Calculated properties

## low-density amorphous InGaZnO4 (5.53 g/cm³), O atom (neighbours Ga at 2.00 Å (which has 5 O), In at 2.11 Å (4 O), Zn at 2.14 Å (4 O), In at 2.26 Å (5 O); 2.76 Å from the defect) at an O vacancy (charge +2; the missing O was bonded to 2 In, 1 Ga and 1 Zn; nearest metals Ga at 2.0 Å, Zn at 2.0 Å, In at 2.2 Å, In at 2.7 Å and In at 2.8 Å)
LAK ΔSCF on r²SCAN geometries results
remark: not checked against measurements; a learned potential made the glass; without the cell's charged background, about 0.2 eV higher per unit of positive charge
ΔEB(O 1s) with respect to the pristine-film O average: 0.40 eV

## H⁺ release from [Cu(C6H5N3)(H2O)5]²⁺ yielding [Cu(C6H4N3)(H2O)4]⁺ + H2O in water, ligand, in any protonation state: benzotriazole
ωB97M-V/SMD//B3LYP-D4 with 12 explicit outer waters results
remark: this method missed its lab check; the method's mean absolute error on like measurements is 1.6 log units
negative base-10 logarithm of the acid dissociation constant at 25 °C: 4.6
ΔG°_rxn(25 °C): 26.3 kJ/mol

## Ni2CuSn [Fm-3m], DFT-r2SCAN optimised crystal structure
LAK + Boltzmann transport with a constant mean free path results
remark: the same calculation in r2SCAN missed its lab check; the lattice has imaginary phonons at 295 K in one or more functionals
Hall carrier density at 295 K from the absolute value of the average Hall coefficient: 61.9 ×10²² cm⁻³
295 K Hall mobility per nm of MFP: 0.142 cm² V⁻¹ s⁻¹

## wurtzite-structure AlN containing 4.17 at.% calcium and 4.17 at.% tin relative to total cations, cell and ions relaxed to zero stress, single Al44Ca2Sn2N48 SQS cell
r²SCAN+rVV10 results
cell volume per cation: 21.57 Å³
lattice parameter ratio c/a: 1.598
average internal parameter u: 0.3824